Computed values

crystal; symmetry; system; method; remark; result
VFe3N; P4/mmm; -0.5% biaxial strain in the (110) plane; DFT (LDA); -; "electronic DOS in a window of about ±0.2 eV centered on the Fermi energy 1.016 states/eV per atom; spin polarization around the Fermi energy 12.80 %; largest local magnetic moment (spin contribution) 2.163 Bohr magnetons"
Ge1 Se4 Te1; Cmmm, no. 65; -; DFT-PBE; -; electronic DOS in a window of about ±0.2 eV centered on the Fermi energy 0.611 states/eV per atom
indium(III) arsenide; P4/mmm, no. 123; -; PBEsol+D3(BJ); doubtful; "electronic DOS in a window of about ±0.2 eV centered on the Fermi energy 0.421 states/eV per atom; ⟨vF⟩ 12.40 10⁵ m/s"
Fe2 Pd1; Fmmm, no. 69; in the MnFe2 lattice; AM05; -; "electronic DOS in a window of about ±0.2 eV centered on the Fermi energy 0.998 states/eV per atom; ⟨vF⟩ 3.966 10⁵ m/s; spin polarization around the Fermi energy 9.50 %; largest local magnetic moment (spin contribution) 2.249 Bohr magnetons"
Pt1 S2 Se2 V1; Pm, no. 6; -; DFT-PBE; doubtful; "electronic DOS in a window of about ±0.2 eV centered on the Fermi energy 0.230 states/eV per atom; spin polarization around the Fermi energy 58.59 %"
ordered Ta0.4Nb0.6C; R-3m, no. 166; -; AM05; -; electronic DOS in a window of about ±0.2 eV centered on the Fermi energy 0.370 states/eV per atom
Mo1 S4 Zr1; P-6m2, no. 187; -; LDA+SOC; doubtful; electronic DOS in a window of about ±0.2 eV centered on the Fermi energy 0.185 states/eV per atom
Cr3 Mn1 Se4; P2/m, no. 10; +2.4% axial strain in the [100] direction; DFT-PBE; -; "electronic DOS in a window of about ±0.2 eV centered on the Fermi energy 0.710 states/eV per atom; spin polarization around the Fermi energy -15.55 %; largest local magnetic moment (spin contribution) 3.612 Bohr magnetons"